Crystal & System & Method & Remark & Overall ΔE per removed atom [eV] \\
\hline
m-ZrO2(-111) fluorinated to 18.0 F per nm² & reaction Zr* + 4 F* + H2(g) → Zr vacancy + ZrHF3(g) + HF(g) at a top Zr atom (originally bonded to 6 F; already out on the surface, 6.4 Å from its lattice site), in a rebuilt form of the surface, 1.33 nm² cell & ωB97M-V//r²SCAN+rVV10 & r2SCAN+rVV10 missed its lab check on which materials etch; the surface has many rebuilt forms, and lower ones may exist; the surface is metastable, as it has a lower form & 4.65 \\
AgCl(100) & reaction Ag* + Cl* + TMEDA(g) → Ag vacancy + AgCl(TMEDA)(g) (TMEDA = tetramethylethylenediamine) at a top Ag atom (originally bonded to 4 Cl), 1.81 nm² cell & r²SCAN+rVV10 & not checked against measurements; the whole slab distorted, so it may not be the real surface & 1.30 \\